Simulation summary

Within r2SCAN+U, Mn2Na3O6Sb (C2/m, #12) is found to have an elastic stiffness C46 of -4.0 GPa.